Computed values

## bare Ru(0001), N atom (in C8H24N4Ta; bonded to 2 C and Ta; N-C 1.44 Å, N-Ta 2.07 Å) of reacted Ta(NMe2)5 (split into C8H24N4Ta (on Ru) and C2H6N (on Ru)), coverage 0.99 per nm²
r2SCAN on r2SCAN+rVV10 geometries results
remark: other products may be lower
ground-state Bader charge of N: -1.25 e

## Mo/h-BN free-standing monolayer with a pentagon-heptagon grain boundary, tilt angle 21.8°, homoelemental N-N bonds (one Mo atom)
RPBE on r2SCAN+rVV10 geometries results
remark: the same calculation in r2SCAN+rVV10 missed its lab check
E_bind at the most favourable binding site, free-atom reference, positive when bound: 1.71 eV
energy at the global minimum site vs. adatom on the pristine sheet: -1.84 eV